Computed values

crystal; symmetry; observed; functional; result
RuO(NO3)2; No. 14; -; r²SCAN+rVV10; "density 3.39 g/cm^3; E_hull (compound itself excluded from the hull) -2 meV atom⁻¹; cohesive energy per atom 4.14 eV atom⁻¹"
MgSi2P2S2; No. 43; -; DFT-r2SCAN; "density 2.38 g/cm^3; E_hull (compound itself excluded from the hull) 24 meV atom⁻¹; cohesive energy per atom 4.11 eV atom⁻¹"
HfRuTaO7; No. 14; -; r²SCAN+rVV10; "density 8.43 g/cm^3; E_hull (compound itself excluded from the hull) 30 meV atom⁻¹; cohesive energy per atom 6.77 eV atom⁻¹"
RaRuO4; No. 141; -; DFT-r2SCAN; "density 6.04 g/cm^3; E_hull (compound itself excluded from the hull) 35 meV atom⁻¹; cohesive energy per atom 4.92 eV atom⁻¹"
V8WGe; No. 12; -; DFT-r2SCAN; "density 8.10 g/cm^3; cohesive energy per atom 5.05 eV atom⁻¹; DOS at the Fermi level 1.02 per eV per atom"
CaF2; No. 162; CaF2 (fcc, Fm-3m): density = 3.181 g/cm³; r²SCAN+U; density 2.81 g/cm^3
Mg12Cd2Zn4Ni3O21; No. 164; -; r²SCAN+U; "density 5.26 g/cm^3; E_hull (compound itself excluded from the hull) 46 meV atom⁻¹"
(AsF3)(BF3); No. 14; -; r²SCAN+rVV10; "density 3.02 g/cm^3; E_hull (compound itself excluded from the hull) -2 meV atom⁻¹; cohesive energy per atom 4.49 eV atom⁻¹"
CrHfO5; P21212; -; r²SCAN+rVV10; "density 5.96 g/cm^3; E_hull (compound itself excluded from the hull) 17 meV atom⁻¹; cohesive energy per atom 6.14 eV atom⁻¹"
MgMn2F6; P42/mnm; -; r²SCAN+U; "density 3.70 g/cm^3; E_hull (compound itself excluded from the hull) 6 meV atom⁻¹"
La4NiSb5; No. 194; -; r²SCAN+rVV10; "density 6.63 g/cm^3; E_hull (compound itself excluded from the hull) 215 meV atom⁻¹; cohesive energy per atom 4.64 eV atom⁻¹; DOS at the Fermi level 0.27 per eV per atom"
Ti3C; No. 156; -; DFT-r2SCAN; "density 4.50 g/cm^3; E_hull (compound itself excluded from the hull) 23 meV atom⁻¹; cohesive energy per atom 5.96 eV atom⁻¹; DOS at the Fermi level 0.52 per eV per atom"